Calculations on Sc3CuO (space group No. 63) with r2SCAN meta-GGA yield a nearest neighbours (Sc–O) of 2.25 Å and a nearest neighbours (Sc–Cu) of 2.70 Å.

With r2SCAN meta-GGA, we obtain for La6CoIrSn2 (space group No. 12) a nearest neighbours (La–Co) of 2.58 Å, a nearest neighbours (La–Ir) of 2.77 Å and a nearest neighbours (La–Sn) of 3.36 Å.

Calculations on BaZnSn2F8 (space group P-1) with r2SCAN+rVV10 yield a nearest neighbours (Zn–F) of 1.93 Å, a nearest neighbours (Sn–F) of 2.18 Å and a nearest neighbours (Ba–F) of 2.67 Å.

Calculations on Tl2Ge2Se5 (space group C2/c) with r2SCAN+rVV10 yield a nearest neighbours (Ge–Se) of 2.28 Å and a nearest neighbours (Tl–Se) of 3.11 Å.